Q: What does r2SCAN give for Fe interstitial in carbon-doped oxide (SiCOH) with CH3:Si = 2:3 (total charge +1, sample mean over the set of cells) (remark: the glass is a bond-switching model)?
A: The Bader charge of Fe (at the transition state of migration) is 0.85 e, the net spin moment (at the transition state of migration) is 3 μB, the distance from Fe to its nearest atom (at the transition state of migration) is 1.90 Å and the strain energy of the glass (at the transition state of migration) is 0.67 eV.

Q: What does r2SCAN give for the point defect Fe<sub>Ta</sub> in TaN [P-6m2, hexagonal]?
A: The Bader charge of Fe is 0.79 e, the magnetic moment of Fe is 2.88 μB, the relaxation volume is -2.9 Å³, the shortest Fe-N distance is 2.28 Å and the shortest Fe-Ta distance is 2.83 Å.

Q: What does r2SCAN give for iron diffusion by exchange with a vacancy in TaTiN<sub>2</sub> [I4<sub>1</sub>/amd, tetragonal] (ordered-alloy cell, substitutional defect at N as a complex with a N monovacancy)?
A: The Bader charge of Fe (in the lowest state) is -1.50 e, the magnetic moment of Fe (in the lowest state) is 0 μB, the relaxation volume (in the lowest state) is 7.4 Å³, the shortest Fe-Ti distance (in the lowest state) is 2.15 Å and the shortest Fe-Ta distance (in the lowest state) is 2.25 Å.

Q: What does r2SCAN give for decohesion at a (111) layer of iron atoms substituting for iridium in Ir [Fm-3m, cubic] (1 Fe per 4 primitive in-plane unit cells (planar density 3.91 × 10¹⁴ cm⁻²), electrically neutral cell, cleaved between layers initially 2.22 Å apart, Fe on the relaxed fracture surface)?
A: The Bader charge of Fe is 0.86 e, the shortest Fe-Ir distance is 2.703 Å, the height of Fe above the outermost host atom is 0.06 Å and the magnetic moment of Fe is 3.38 μB.